r2SCAN+rVV10 gives an isolated Co adatom on Ta(110) with 25% Ag in the top layer (remark: functionals disagree on its spin; the added element's arrangement is assumed) a distance to the nearest Ta atom (at the easiest hop's saddle) of 2.40 Å, a height above the clean surface's outermost atom (at the easiest hop's saddle) of 1.84 Å, a Bader charge (at the easiest hop's saddle) of -0.17 e and a magnitude of its Hirshfeld spin moment (at the easiest hop's saddle) of 2.01 μB.